Computed values

| formula | system | theory | remark | isotropic ²⁹Si hyperfine coupling a [MHz] | axial ²⁹Si hyperfine coupling b (A∥ = a + 2b) [MHz] |
|---|---|---|---|---|---|
| diamond cubic silicon | substitutional Mg atom (Mg<sub>Si</sub>), charge 0, spin 1, about C3v symmetry, nucleus: Si with 4 Si at 2.34 to 2.36 Å, 5.78 Å from the atom with the most spin, mean of 3 alike | r²SCAN on HSE06 geometries | the isotropic part lacks core polarization | -2.01 | -0.60 |